Computed values

At the HSE06 level, the hafnium zinc silicide HfZn2Si (space group P4/mmm, #123) shows an E_form of -0.32 eV/atom.

According to r²SCAN, stannite Cu2HgSnS4 (+1.5% biaxial strain in (001), no Poisson relaxation) (remark: without LO-TO splitting) has a highest-frequency Γ mode without LO–TO splitting of 329 cm⁻¹.

According to WC, Y4AsP2Se (space group P2/m, #10) has a density of electronic states g(E) within roughly 0.2 eV on either side of the Fermi level of 0.219 states/eV per atom.

According to PBE0, Ba2CrSbO6 (space group Fm-3m, #225) (+1.5% biaxial strain parallel to (111)) (remark: without LO-TO splitting) has a highest-frequency Γ mode without LO–TO splitting of 740 cm⁻¹.

At the MACE-MPA-0 (machine-learned potential) level, VRhCo4 intermetallic (space group F-43m, #216) shows an E_form of -0.06 eV/atom.

At the GAM level, MoIr5 intermetallic (space group Cmmm, #65) (external pressure of 4 GPa) shows a density of electronic states g(E) within roughly 0.2 eV on either side of the Fermi level of 0.771 states/eV per atom.

At the PBEsol level, Ag2ZnSiTe4 (space group I-4, #82) (keeping the Ag2ZnTiTe4 lattice) shows a softest optical mode frequency at q = 0 (negative if unstable) of 32.84 cm⁻¹.

As measured, CdS0.8Te0.2 (alloy, wurtzite, P63mc) has an optical gap of 2.0 eV (film, direct allowed transition, optical transmission). At the DSH level, ordered CdS0.8Te0.2 (space group I-4, #82) shows a calculated band-gap energy of 2.27 eV.

At the PBEsol level, Cs2LiAg3Cl4I2 (space group P1, #1) shows a polycrystalline transverse sound velocity of 0.914 km/s and a Debye temperature (elastic) of 96.56 K.

According to HSE06+D3, PbBrI (space group R-3m, #166) (external pressure of 3 GPa) (remark: without LO-TO splitting) has a highest-frequency Γ mode without LO–TO splitting of 151 cm⁻¹.

According to PBEsol, Mn4RhAu3 intermetallic (space group I4/mmm, #139) (remark: not the ground state) has a polycrystalline transverse sound velocity of 1.844 km/s and a Debye temperature (elastic) of 250.3 K.

At the rVV10 level, Ge2STe3 (space group Cm) (+1.6% biaxial strain in the (001) plane) (remark: doubtful: it relaxed to a cell whose proportions differ from the given one's by over 8%) shows a softest optical mode frequency at q = 0 (negative if unstable) of 44.84 cm⁻¹.

When H5NF2 (solid, Pmna) is measured, the formation enthalpy is -191.9 kcal/mol (single crystal, 298 K). At the PBEsol+D3(BJ) level, H5NF2 (space group Imm2, #44) shows an E_form of -1.32 eV/atom.

At the r2SCAN+D3(BJ) level, ZrSn2S3Se3 (space group P3m1, #156) (+1% biaxial strain in (0001), no Poisson relaxation) shows a softest optical mode frequency at q = 0 (negative if unstable) of 19.06 cm⁻¹.

At the HSE06 level, NiAl4 intermetallic (space group R-3m, #166) (remark: doubtful: it includes the strain energy of another functional's geometry) shows an E_form of -0.20 eV/atom.

At the HSE06 level, Ru2CoAl3 intermetallic (space group P4/mmm, #123) shows a calculated band-gap energy of 0.00 eV.